First-principles data

methylated amorphous SiO2 with 2.8 Si-CH3/nm² and 1.4 OH/nm² (model of SiOCH), reaction hexyne → C6H10(CH3)* (in which the surface's Si-C bond parts, with what it took from the surface in brackets; hexyne = 3-hexyne), in-plane cell area 1.45 nm² / r²SCAN+rVV10 (remark: not checked against measurements; one patch of a glass that a learned potential made; the slab may have a lower form) / energy change of reaction from isolated reactants to adsorbed products: -0.53 eV
a-C:H with 36 at.% H (modeled as C96H54), one NH3 molecule, one simulation cell's bottleneck, ring of 21 C atoms, centered 1.25 Å from the closest atom of the pristine glass, closest contact H···H = 1.65 Å / r²SCAN+rVV10 (remark: the glass is a bond-switching model; for the intact gas, which may also react with the glass) / hop distance over the barrier: 5.0 angstrom / largest net host-atom displacement for the hop across the barrier: 0.3 angstrom / single-hop migration barrier from the shallower site (coarser settings): 1.26 eV / single-hop migration barrier from the deeper site (coarser settings): 1.91 eV
tetragonal copper dialuminide (space group I4/mcm), I interstitial, lowest-energy site, I referenced to HI with H2 as by-product / PBEsol on rescaled r²SCAN geometries (remark: not checked against measurements; the small cell strains the interstitial, raising its energy) / solution energy without ZPE correction: 4.01 eV / solution energy with zero-point vibrational energy (ZPVE) evaluated at the r2SCAN level: 4.02 eV
AlH2(N(CH3)2)* on mixed Al/Rh-terminated RhAl(110) / RPBE//rev-vdW-DF2 (remark: the same calculation in rev-vdW-DF2 missed its lab check on binding energies) / Gibbs free energy change on adsorption (harmonic) at 200 °C and 10 Pa: -1.33 eV / Gibbs free energy change on adsorption (harmonic) at 300 °C and 10 Pa: -1.09 eV / Gibbs free energy change on adsorption (harmonic) at 400 °C and 10 Pa: -0.86 eV
Rh self-diffusion along the coincidence interface of Rh(111) with Ti(0001), 16:13 surface cells in registry, relative rotation 13.9°, titanium strained by 1.6% and 1.6% / DFT-PBEsol (remark: the same calculation in r2SCAN missed its lab check; an idealized interface; metastable, as the host can rebuild around the defect) / Rh vacancy formation energy: 1.64 eV
isolated K⁰–K⁰ atom pair, lowest-lying state found, central collision (b = 0), energy in the centre-of-mass frame / scalar-relativistic Hartree-Fock (remark: not checked against measurements) / distance of closest approach at 1 eV: 2.775 angstrom / distance of closest approach at 3 eV: 2.217 angstrom / distance of closest approach at 10 eV: 1.772 angstrom / distance of closest approach at 30 eV: 1.408 angstrom / distance of closest approach at 100 eV: 1.006 angstrom / distance of closest approach at 300 eV: 0.734 angstrom
bare Co(0001) slab, reaction C6H6N* + H2 → aniline + H* at a full inhibitor layer of aniline (bound by aniline → C6H6N* + ½ H2; 2.0 per nm²), in-plane cell area 1.47 nm² / r²SCAN+rVV10 (remark: this method missed its lab check on layers' densities and losses) / E_TS − E(separated reactants): 0.36 eV / largest E_a from a path minimum: 0.35 eV / energy change of reaction from isolated reactants to adsorbed products: -0.85 eV / overall energy change of reaction from isolated reactants to isolated products: 0.44 eV / gaseous product desorption energy: 1.29 eV
CH2CCH(a) → CH2CC(a) + H(a) on the Ir(211) facet / harmonic transition-state theory on rev-vdW-DF2 (remark: this method missed its lab check on barriers) / log10 of the forward rate constant in s⁻¹ at 200 °C: 9.5 / log10 of the forward rate constant in s⁻¹ at 300 °C: 10.2 / log10 of the forward rate constant in s⁻¹ at 400 °C: 10.7 / log₁₀(k_−1/s⁻¹), reverse step, per site with θ = 1 for each reacting adsorbate, T = 300 °C: 5.4
HfO2 (space group P21/c), cleavage on the (-111) plane, baddeleyite structure, axes a < b < c, β = 100°, cut between atomic planes 0.67 Å apart, with O outermost on both sides / DFT-r2SCAN (remark: on a k-mesh that may miss the band edges) / calculated band gap of the widely separated, unrelaxed cleaved halves: 3.02 eV
BaPd5 (space group P6/mmm), r2SCAN structure / LAK + Boltzmann transport with a constant mean free path (remark: the same calculation in r2SCAN missed its lab check; a component's sign depends on the scattering that is assumed) / ordinary R_H (B ∥ a, B → 0, 295 K): 0.573 ×10⁻¹⁰ m³/C / initial slope dρ_H/dB of the ordinary Hall resistivity at 295 K for B ∥ c (negative if electron-like): 3.28 ×10⁻¹⁰ m³/C / directionally averaged low-field Hall coefficient R_0 at T = 295 K: 1.48 ×10⁻¹⁰ m³/C
gas-phase dissociation ZnMe(NEtMe) → ZnMe + NEtMe / ωB97M-V//ωB97X-D3(BJ) (remark: not checked against measurements) / D_0: 2.99 eV
amorphous In-Ga-Zn oxide (In:Ga:Zn = 5:1:3), O atom (bonded to 3 In; 3.38 Å from the defect) at an O vacancy (charge +2; the missing O was bonded to 3 In; nearest metals In at 2.3 Å, In at 2.6 Å, In at 2.6 Å, Zn at 2.9 Å and In at 2.9 Å) / DFT-r2SCAN (remark: not checked against measurements; a learned potential made the glass; without the cell's charged background, about 0.2 eV higher per unit of positive charge; with the core hole its sign may differ) / O 1s binding energy shift in the initial-state approximation, relative to the O mean in the pristine film: -0.45 eV / change in the atom's initial-state O 1s binding energy on introducing the defect: 0.04 eV
amorphous InGaO_x (In/Ga = 3/1), In atom (neighbours O at 2.05, 2.06, 2.28, 2.34 and 2.55 Å; H at 1.88 Å; nearest metal In at 3.19 Å; 1.8 Å from the defect) at an O vacancy holding two H (charge +2; as one H on metal and a hydroxyl; the missing O was bonded to 3 In; nearest metals In at 1.8 Å, In at 2.2 Å, In at 2.3 Å, In at 3.7 Å and In at 3.7 Å) / LAK ΔSCF on r²SCAN geometries (remark: not checked against measurements; a learned potential made the glass; without the cell's charged background, about 0.2 eV higher per unit of positive charge) / In 3d binding energy relative to the average for indium in the defect-free film: 0.50 eV
aqueous H⁺ dissociation ([Zn(C6H4O2)(H2O)4] = [Zn(C6H4O2)(OH)(H2O)]⁻ + 2 H2O + H⁺), ligand, in any protonation state: catecholate / PBE0-D3(BJ)/SMD//B3LYP-D4 with 12 explicit outer waters (remark: the same calculation in ωB97M-V/SMD missed its lab check; the method's mean absolute error on like measurements is 2.2 log units) / acidity constant pK_a at 25 °C: 4.1
SiCl2OH(ads) → SiCl2(ads) + OH(ads) on Mo3Si(110) with Si termination / RPBE//rev-vdW-DF2 (remark: not checked against measurements) / surface reaction energy ΔE, each adsorbate in its own cell: 0.30 eV
a-InGaZnO4 model prepared by cooling at 270 K/ps, O atom (bonded to 1 In and 2 Zn at 1.84 to 2.03 Å), defect-free, melt-quenched sample 3 / DFT-r2SCAN (remark: such values missed their lab check; a learned potential made the glass) / electric quadrupole coupling constant C_Q of the O-17 nucleus: 4.09 MHz / quadrupolar asymmetry parameter η_Q: 0.64
cubic tantalum metal (space group Im-3m), P solute atom at an Ta lattice site, coherent TB on (112),, laterally displaced from the ideal structure / DFT-r2SCAN (remark: not checked against measurements; the reference site may not be converged) / E_seg at the site nearest the fault plane, negative for binding: -0.275 eV / ΔE_seg (most favorable site near the fault, negative = segregation favored): -0.403 eV
Hf(NEt2)4 adsorbed on Mo(110), with half a layer of O in threefold hollows (2×1), molecularly adsorbed at 0.55 per nm² / vdW-DF2 (remark: not checked against measurements; at best metastable, as a reacted form is lower in r2SCAN+rVV10) / ΔE_ads (negative means binding): -1.09 eV
Ru(0001) (clean), band of the antisymmetric deformation of CH3 bonded to three Ru (the lower in wavenumber of 2 such; one mode per cell) at the reacting site before the step Me* + H* → CH4 (earlier: CH4 dissociates at a bond to H), 1.0 nm² per periodic cell / rev-vdW-DF2 (remark: not checked against measurements) / out-of-plane IR intensity per cell: 0.9 km/mol
clean Si0.5Ge0.5(001)-2×1, band of the antisymmetric Si-Cl stretch of Cl bonded to Si (one mode per cell) at the reacting site after the step SiH2Cl2(g) → SiHCl2* + H* (at the two atoms of one dimer (bare Si and bare Si)), 2.5 nm² per periodic cell / DFT-PBEsol (remark: the product may have lower forms) / wave number (harmonic): 552 1/cm
sublimation Al2(C4H11N2)2(Me)4(s) → Al2(C4H11N2)2(Me)4(g) (C4H11N2 has SMILES CC(C)(C)N[NH-]), molecular crystal, space group Pca21, 4 formula units per primitive cell, hypothetical packing copied from the Ga analogue, an ordered model of a disordered crystal / rev-vdW-DF2 (remark: this method missed its lab check on differences between like compounds; this functional's sublimation energies depend on the pseudopotentials) / static-lattice sublimation energy: 122.1 kJ/mol / molar enthalpy of sublimation at T = 298 K, taken as the electronic sublimation energy minus 2RT: 117.2 kJ/mol / energy required to separate the crystal into isolated molecules frozen at their crystal geometry: 126.0 kJ/mol / energy change on relaxing an isolated molecule from its crystal geometry: -3.9 kJ/mol
rutile MgF2 (space group P42/mnm), interstitial Zn / DFT-r2SCAN (remark: the guest may have taken a host atom's site) / Bader charge of the Zn atom in charge state +2: 1.49 e
a-Al2O3 (7.2 OH/nm²), methanethiol adsorbed, in-plane cell area 1.11 nm² / transition-state theory on HSE06-D3(BJ)//r²SCAN+rVV10 (remark: not checked against measurements; one patch of a glass that a learned potential made; the slab has a lower form) / Arrhenius activation energy of molecular desorption at 250 °C: 0.71 eV / log10 of the first-order rate constant for molecular desorption in s⁻¹ at 150 °C: 8.2 / log10 of the first-order rate constant for molecular desorption in s⁻¹ at 250 °C: 9.8 / log10 of the first-order rate constant for molecular desorption in s⁻¹ at 350 °C: 10.9 / log10 of the first-order rate constant for molecular desorption in s⁻¹ at 450 °C: 11.7
amorphous In-Zn oxide (In:Zn = 2:1), Zn atom (bonded to 4 O; to 5 O without the defect; 3.92 Å from the defect) at an O vacancy (charge +2; the missing O was bonded to 3 In; nearest metals In at 2.1 Å, In at 2.6 Å, In at 3.4 Å, In at 3.5 Å and In at 3.5 Å) / DFT-r2SCAN (remark: not checked against measurements; a learned potential made the glass; without the cell's charged background, about 0.2 eV higher per unit of positive charge; with the core hole its sign may differ) / Zn 1s binding energy shift in the initial-state approximation, relative to the Zn mean in the pristine film: -0.32 eV / change in the atom's initial-state Zn 1s binding energy on introducing the defect: 0.17 eV
tetragonal P4mm KNbO3(001) ferroelectric capacitor with Pd(001) electrodes under short-circuit boundary conditions, 17 cation planes thick, ending in NbO2, fcc Pd strained to fit the film, abrupt single-domain model, planes counted from the interface that the polarization points away from / r²SCAN+rVV10 (remark: not checked against measurements) / out-of-plane polar cation–anion displacement in cation layer 1: 0.06 angstrom / out-of-plane polar cation–anion displacement in cation layer 2: 0.09 angstrom / out-of-plane polar cation–anion displacement in cation layer 3: 0.13 angstrom / out-of-plane polar cation–anion displacement in cation layer 4: 0.09 angstrom / out-of-plane polar cation–anion displacement in cation layer 5: 0.13 angstrom / out-of-plane polar cation–anion displacement in cation layer 6: 0.08 angstrom
a free-standing (001) film of 6 cation layers cut from polar orthorhombic (Pca21) ZrO2, polar axis c, in-plane lattice relaxed, with areas as cut, bare, faces named by its polarization as cut / LDA on r²SCAN+rVV10 geometries (remark: not checked against measurements) / relative energy of the parent bulk polymorph, referenced to bulk monoclinic P21/c: 40.1 meV per cation
HfO2:Sc,F (Pbcn, Sc cation fraction 3.12%, F anion fraction 1.56%), fully relaxed, single Hf31ScO63F SQS / DFT (LDA) (remark: not checked against measurements) / relative energy with respect to the ferroelectric Pca2_1 phase: 126.5 meV per formula unit
amorphous oxide with a metal composition of In:Ga:Zn = 1:3:6, O atom (bonded to 1 In, 1 Ga and 2 Zn; 3.04 Å from the defect) at interstitial H (charge +1; as a hydroxyl; nearest metals Zn at 2.5 Å, Zn at 2.7 Å, In at 2.7 Å, Zn at 2.7 Å and Ga at 2.8 Å) / HSE06 on r²SCAN geometries (remark: such values missed their lab check; a learned potential made the glass; includes a lasting rearrangement of the glass; the sign means little, as η is near 1) / electric quadrupole coupling constant C_Q of the O-17 nucleus: 2.71 MHz
gas-phase dissociative electron attachment e⁻ + GeMe3(acac) → GeMe2(acac)⁻ (rearranged) + CH3, acac: acetylacetonato / ωB97M-V//ωB97X-D3(BJ) (remark: not checked against measurements) / 0 K thermochemical limit for the reaction: 1.15 eV
As in place of one Si atom 5.4 Å below the Si-terminated C49-TiSi2(021) surface, axes a < c < b / rev-vdW-DF2 (remark: the real surface would probably be partly covered by its own adatoms) / height of the arsenic atom over the uppermost atoms of the pristine surface: -5.39 angstrom / off-center displacement of As: 0.06 angstrom / closest arsenic–silicon contact distance: 2.47 angstrom / closest arsenic–titanium contact distance: 2.58 angstrom / Bader charge on As: -1.02 e / max. host atom displacement: 0.26 angstrom
amorphous oxide with a metal composition of In:Ga:Zn = 4:2:3, O atom (bonded to 2 In and 2 Zn; 3.01 Å from the defect) at an O vacancy (charge 0; the missing O was bonded to 2 In and 1 Ga; nearest metals Ga at 1.6 Å, In at 1.8 Å, In at 1.9 Å, In at 3.1 Å and Ga at 3.3 Å) / HSE06 on r²SCAN geometries (remark: such values missed their lab check; a learned potential made the glass) / electric quadrupole coupling constant C_Q of the O-17 nucleus: -3.51 MHz
the reaction 1/2 [CoCl2]2(g) + 3 Si2Cl6(g) → CoSi(s) + 5 SiCl4(g) / ωB97M-V with measured sublimation enthalpies and rev-vdW-DF2's formation energy of the solid (remark: this method missed its lab check) / enthalpy of reaction at 298 K: -3.61 eV